Compound	Space group	Theory	Result
Cs3WF7	P4/mbm	r2SCAN+U	mean Bader charge (Cs) 0.93 e; mean Bader charge (W) 2.72 e; mean Bader charge (F) -0.79 e
Ge4 La3 Pt4	Immm	DFT (r2SCAN)	unscreened plasma energy of free electrons 3.55 eV; least unscreened plasma energy over polarisations 3.10 eV; lowest plasmon 13.02 eV; sunlight absorbed by an opaque piece 50 %; daylight through a 10 nm film 42 %; width of hyperbolic range 0.00 eV
Na3 Te6 Th1 Ti2	C2/m	r2SCAN+rVV10	energy above hull 28 meV/atom; cohesive energy 4.00 eV/atom; density 5.54 g/cm³; formation energy with spin-orbit coupling -1.108 eV/atom
Sn6As2TeS3	C2/m	r2SCAN+rVV10	states at Fermi level with spin-orbit coupling 0.37 per eV per atom
As1 Ba2 Bi1 Sn1	P2$_{1}$/m	r2SCAN+rVV10	calculated band gap 0.00 eV
Ba5Mg19Si12	P-62m	DFT (r2SCAN)	plasma frequency 0.44 eV; rms Fermi velocity 2.48 ×10⁵ m/s; resistivity times mean free path 664 ×10⁻¹⁶ Ω m²; lowest plasma frequency 0.32 eV; highest plasma frequency 0.61 eV; resistivity times mean free path along best axis 384 ×10⁻¹⁶ Ω m²
Co1 Ir3	C2/m	DFT (r2SCAN)	mean Bader basin volume (Co) 9.7 Å³; mean Bader basin volume (Ir) 14.8 Å³
As4 Co3 O16 Zn3	P2$_{1}$/c	r2SCAN+U shifted to the HSE06 gap	refractive index at 589 nm (perpendicular to the bc plane) 1.84; refractive index at 589 nm (along b) 1.88; refractive index at 589 nm (along c) 1.88
Ga2 In8 Mg1	Cmmm	DFT (r2SCAN)	volume 24.8 Å³/atom
Ge2 K2 O6 Zn1	C222$_{1}$	DFT (r2SCAN)	mean Bader charge (K) 0.87 e; mean Bader charge (Zn) 1.32 e; mean Bader charge (Ge) 2.43 e; mean Bader charge (O) -1.32 e
As5 Cu4 Sc2	I4/mmm	DFT (r2SCAN)	width of hyperbolic range 0.00 eV; mean interband ε2 from 800 to 2500 nm 29
Hf1 Pd2 Zn3	P4mm	DFT (r2SCAN)	states at the Fermi level per eV per atom of its element (Hf 5d) 1.11; states at the Fermi level per eV per atom of its element (Pd 4d) 0.20; states at the Fermi level per eV per atom of its element (Zn 3d) 0.010